First-principles data

Dy3CuSnS7 (space group P63)
functional: r2SCAN meta-GGA
optical dielectric constant: 7.14
ionic dielectric constant ε$_{ion}$: 8.19
refractive index: 2.67
linear birefringence: 0.017
sub-bandgap reflectance: 0.207
electronic polarizability volume: 40.9 Å³ per formula unit